Li2MgIn2 (space group R-3m)
functional: r²SCAN
crystal density: 4.49 g/cm^3
decomposition energy (negative if stable): 51 meV atom⁻¹
cohesive energy per atom: 2.19 eV/atom
electronic DOS g(E_F): 0.22 per eV per atom

Cs₂SeBr₂Cl₄ (space group I4/mmm, tetragonal)
functional: HSE
computed E_g^dir: 3.12 eV

Pd₃Ca (space group Pm-3m, cubic)
functional: PBEsol with the coupling to phonons
Sommerfeld constant γ: 9.81 mJ/(mol K²)

WTeO₅ (space group P2₁, monoclinic), spin-unpolarized
functional: r2SCAN+rVV10
ΔH_f: -1.79 eV/atom

γ-lithium aluminate
functional: r²SCAN
ν of the strongest IR band within 770–1250 cm⁻¹: 810 1/cm
fraction of the full-spectrum IR intensity in the strongest line between 770 and 1250 cm⁻¹: 30 %
I_IR of the most intense line in the range 770–1250 cm⁻¹: 690 km/mol per formula unit
integrated infrared intensity per unit volume over the 770–1250 cm⁻¹ region: 24.84 km/mol per Å³

GaSnAsS (space group R3m)
functional: GGA-PBE
computed E_g: 0.19 eV

AgBa₂F₆ (space group I4/mmm, tetragonal)
functional: r2SCAN+rVV10
remark: the magnetic order is undecided
highest magnetic moment on any atom: 0.56 μB
saturation magnetisation μ_0M_s: 0.08 T
spin polarization ratio at the Fermi energy (absolute value): 99 %
energy of the lowest non-ferromagnetic order relative to the ferromagnetic state: 0.0 meV per magnetic atom

Lu₂CaPo₄ (space group P2/m, monoclinic)
functional: r2SCAN+rVV10
volume per atom: 35.2 Å3/atom

AlTi₂ZrH (space group P4/mmm, tetragonal)
functional: r²SCAN
ΔH_f: -0.39 eV/atom

In₄S₃ (space group Pnnm, orthorhombic)
functional: r²SCAN
hole effective mass in the heaviest direction: 1.76 mₑ
energy separation between the highest and second-highest valence bands at the VBM k-point: 0.26 eV
closest approach in energy of the next band to the lowest conduction band in the vicinity of the CBM: 0.20 eV
closest approach in energy of the top valence band to the next lower band around the VBM: 0.19 eV
abs(E_c↑ − E_c↓): 0.00 eV
energy separation between the VBM and the opposite-spin valence band edge: 0.00 eV

CdRbCs₂I₄Cl (space group I4/mcm, tetragonal)
functional: r2SCAN+rVV10
net magnetization: 0.00 μB/atom

TaInS₂ (space group P6₃/mmc, hexagonal)
functional: vdW-DF-cx
ΔH_f: -0.94 eV/atom

Ge₂O₃S (space group C2, monoclinic)
functional: r²SCAN
volume per atom: 17.9 Å3/atom

ordered KTa₀.₅Nb₀.₅O₃ (space group R3m, rhombohedral)
functional: GGA-PBEsol
static dielectric constant: 91.7
measured: KTa0.5Nb0.5O3 (alloy): static permittivity = 290 (at 12.5 GHz, 350 nm film on R-plane sapphire, resonant cavity)

HgHf₃B₄ (space group P-6m2, hexagonal)
functional: phonons alone in r2SCAN, at 300 K
r2SCAN electron mean free path at 300 K: 19.6 nm

MgAg₂GeS₄ (space group I-4, tetragonal)
functional: r²SCAN
crystal density: 4.08 g/cm^3

ilmenite sodium antimonate
functional: r²SCAN
computed E_g^dir: 3.78 eV
measured: band gap = 3.6 eV (ilmenite)

Sr₂SiP₄ (space group I-42d, tetragonal)
functional: HSE
computed E_g^dir: 1.54 eV

Li2UF6 (space group P321)
functional: r2SCAN+U
crystal density: 6.16 g/cm^3

In₂TeSe₂ (space group R3m, rhombohedral)
functional: r2SCAN+rVV10
ΔH_f: -0.56 eV/atom

Pb2TeO5 (space group C2/c)
functional: HSE
net magnetization: 0.00 μB/atom

HfO(SO₄) (hafnium oxysulfate) (space group Cmcm, orthorhombic)
functional: r2SCAN+D4
ΔH_f: -2.45 eV/atom

HfMo₂O₈ (hafnium molybdate) (space group P4/nnc, tetragonal)
functional: r²SCAN
ΔH_f: -2.53 eV/atom

Ca2GaSbO6 (space group P21/c)
functional: r²SCAN
electron DOS mass: 0.46 mₑ
minimum directional electron effective mass: 0.41 mₑ
electron effective mass in the heaviest direction: 0.52 mₑ
splitting between the lowest and next conduction bands at the conduction band minimum: 2.56 eV
hole DOS mass: 4.62 mₑ
smallest principal effective mass of holes: 2.39 mₑ

Ti₉Zr₅S₂₈ (space group C2/m, monoclinic)
functional: HSE
computed E_g^dir: 1.00 eV

RbLuSn2O6 (space group C2/m)
functional: r2SCAN+rVV10
volume per atom: 15.6 Å3/atom

NiAl (nickel monoaluminide) (space group P2₁3, cubic)
functional: r²SCAN
crystal density: 5.93 g/cm^3
decomposition energy (negative if stable): 34 meV atom⁻¹
cohesive energy per atom: 4.76 eV/atom
electronic DOS g(E_F): 0.27 per eV per atom
measured: NiAl (Pm-3m): density = 5.86 g/cm³

cubic GaKRb₂F₆
functional: r2SCAN+rVV10
net magnetization: 0.00 μB/atom

ZnCaGe (space group P6₃/mmc, hexagonal)
functional: GGA-PBEsol
room-temperature resistivity: 65.2 micro-ohm cm

half-Heusler CoHfSb, element: Sb
functional: r2SCAN, harmonic
RMS displacement of Sb along one axis at 298 K (r2SCAN): 0.06 Å

PbPdC₂O₆ (space group P-1, triclinic)
functional: HSE
computed E_g: 3.65 eV

InBaKI₄ (space group I2₁2₁2₁, orthorhombic)
functional: r2SCAN+rVV10
crystal density: 4.68 g/cm^3
decomposition energy (negative if stable): 22 meV atom⁻¹
cohesive energy per atom: 3.17 eV/atom